1. AgCa3Ga2 in P4/mmm, No. 123: MACE-MPA-0 (machine-learned potential) bulk modulus 34 GPa
2. Cd2Hg2SSe3 in P3m1: MACE-MPA-0 (machine-learned potential) bulk modulus 41 GPa
3. Ag2CaCl6Sn in R3, No. 146: DFT (PBEsol) bulk modulus 39 GPa
4. Cu2HfZr in P4mm, No. 99: MACE-MPA-0 (machine-learned potential) bulk modulus 122 GPa